Calculated properties

At the optB88-vdW//r2SCAN+rVV10 level, bis(ethylcyclopentadienyl)ruthenium adsorbed on a full inhibitor layer of (dimethylamino)trimethylsilane (bound by SiMe3(NMe2) + H* → SiC3H9* + C2H7N; 3.9 per nm²), less one molecule per cell, on non-crystalline Ta₂O₅ with 4.7 surface OH groups per square nanometer (in-plane cell area 1.27 nm²) (remark: not checked against measurements; crowded by its periodic images; one patch of a glass that a learned potential made; the slab has a lower form) shows a molecular adsorption energy (negative if bound) of -1.00 eV.
According to ωB97M-V//r2SCAN+rVV10, PH3 adsorbed on non-crystalline SiO₂ with 4.1 surface OH groups per square nanometer (in-plane cell area 1.45 nm²) (remark: not checked against measurements; one patch of a glass that a learned potential made; the slab has a lower form) has a molecular adsorption energy (negative if bound) of -0.46 eV.
According to rev-vdW-DF2//r2SCAN+rVV10, (cyclopentadienyl)tris(dimethylamido)hafnium adsorbed on a full inhibitor layer of acetic acid (bound by AcOH → C2H3O2* + ½ H2; 7.4 per nm²) on bare tungsten(110) (in-plane cell area 1.48 nm²) (remark: not checked against measurements) has a molecular adsorption energy (negative if bound) of -0.51 eV.
At the r2SCAN+rVV10 level, H2 adsorbed on a full inhibitor layer of acetic acid (bound by AcOH → C2H3O2* + ½ H2; 6.7 per nm²) on bare copper(111) (in-plane cell area 1.48 nm²) (remark: this method missed its lab check on layers' densities and losses) shows a molecular adsorption energy (negative if bound) of -0.04 eV.